First-principles data

Q: What does DFT (r2SCAN) give for Y2Fe2Co15 (R-3m)?
A: The density is 8.08 g/cm³, the energy above competing phases is 14 meV/atom, the cohesive energy is 4.75 eV/atom and the states at Fermi level is 0.66 per eV per atom.

Task: estimate the DFT (r2SCAN) result for RuReO4 (No. 109) (remark: the magnetic order is undecided).
Answer: magnetic moment 0.13 μB per atom

Task: estimate the r2SCAN+rVV10 result for RbAgB2Se4 (P2/m).
Answer: formation energy -0.39 eV per atom

Task: estimate the r2SCAN+rVV10 result for Zr2CCl2 (No. 166).
Answer: density 4.81 g/cm³, energy above competing phases -128 meV/atom, cohesive energy 6.25 eV/atom and states at Fermi level 0.28 per eV per atom

Q: What does r2SCAN+U give for Mn3Fe2O2F8 (No. 14)?
A: The largest atomic moment is 4.23 μB, the magnetisation is 0.00 T and the lead of parallel spins over the best other order is -127 meV per magnetic atom.

Task: estimate the DFT (r2SCAN) result for Y2NiPt (No. 38).
Answer: formation energy -0.86 eV per atom

Q: What does r2SCAN+U give for RbNaCoO3 (No. 11)?
A: The computed band gap is 1.76 eV.

Task: estimate the r2SCAN+rVV10 result for CuMg(OH)2F2 (Fdd2).
Answer: largest atomic moment 0.66 μB, magnetisation 0.00 T and lead of parallel spins over the best other order -13.2 meV per magnetic atom

Q: What does DFT (r2SCAN) give for RbIn2SbO6 (No. 1)?
A: The volume is 18.2 Å³ per atom.

Q: What does DFT-PBE give for NaBeP (No. 129)?
A: The magnetic moment is 0.00 μB per atom.

Task: estimate the DFT-PBE result for HfWC2 (No. 166).
Answer: formation energy -0.42 eV per atom

Q: What does DFT (r2SCAN) give for Li47N11Te7 (No. 1)?
A: The formation energy is -0.68 eV per atom.

Q: What does hybrid DFT (HSE06) give for OsSbP (P21/c)?
A: The computed least direct gap is 1.23 eV.

Q: What does r2SCAN linear response give for Cs3Mn4Fe2Sb6 (No. 12) (transition: Néel)?
A: The Curie-Weiss temperature by linear response is 638 K.

Q: What does r2SCAN+U give for Li3FePtO5 (No. 12)?
A: The magnetic moment is 0.00 μB per atom.

Q: What does DFT (r2SCAN) give for CeNi3B2 (No. 191)?
A: The volume is 11.4 Å³ per atom.

Q: What does hybrid DFT (HSE06) give for RbSrCuC4 (Pmm2)?
A: The computed band gap is 1.63 eV.

Task: estimate the r2SCAN+U result for Ba2CoMnO6 (C2/m).
Answer: computed band gap 1.64 eV

Q: What does DFT (r2SCAN) give for Be3ScO3(BO3) (No. 146)?
A: The density is 3.10 g/cm³ and the cohesive energy is 6.46 eV/atom.

Q: What does DFT (r2SCAN) give for Cs2ThU3O12 (No. 166)?
A: The magnetic moment is 0.00 μB per atom.

Q: What does DFT (r2SCAN) give for Ni2CoSe2 (No. 5)?
A: The magnetic moment is 0.00 μB per atom.

Q: What does r2SCAN+U give for Ac2NiCoO6 (No. 123)?
A: The largest atomic moment is 1.78 μB and the lead of parallel spins over the best other order is 87 meV per magnetic atom.

Task: estimate the DFT-PBE result for MgRhIn (No. 47).
Answer: magnetic moment 0.00 μB per atom

Q: What does DFT (r2SCAN) give for BaReO3 (No. 221)?
A: The density is 9.35 g/cm³, the energy above competing phases is 36 meV/atom and the cohesive energy is 5.93 eV/atom.